Simulation summary

Q: What does r²SCAN give for Y$_6$GeAs$_5$ in C2/m?
A: The resistivity times mean free path along worst axis is 35.7 ×10⁻¹⁶ Ω m².

Task: estimate the r²SCAN result for HfTi$_2$Al$_5$ in I4/mmm.
Answer: resistivity times mean free path along worst axis 20.7 ×10⁻¹⁶ Ω m²

Task: estimate the r²SCAN result for Sc4Zr2S9 in P-3c1.
Answer: resistivity times mean free path along worst axis 101 ×10⁻¹⁶ Ω m²

Q: What does r²SCAN give for Y$_4$Pt$_3$Au in Pmm2?
A: The resistivity times mean free path along worst axis is 29.7 ×10⁻¹⁶ Ω m².

Task: estimate the r²SCAN result for Sr$_2$CaPt$_7$Al$_2$ in R$\bar{3}$m.
Answer: resistivity times mean free path along worst axis 29.6 ×10⁻¹⁶ Ω m²

Task: estimate the r²SCAN result for Hf$_3$Zr$_2$Ge$_3$ in P6$_3$/mcm.
Answer: resistivity times mean free path along worst axis 30.1 ×10⁻¹⁶ Ω m²

Q: What does r²SCAN give for Pr$_3$Pt$_4$ in R$\bar{3}$?
A: The resistivity times mean free path along worst axis is 35.7 ×10⁻¹⁶ Ω m².

Task: estimate the r²SCAN result for La$_4$Ru$_2$Zn in R$\bar{3}$m.
Answer: resistivity times mean free path along worst axis 27.0 ×10⁻¹⁶ Ω m²